Calculated properties

## ordered PtSe1.5Te0.5 (P3m1)
PBE+D3(BJ) results
mean atomic volume: 20.8 Å³/atom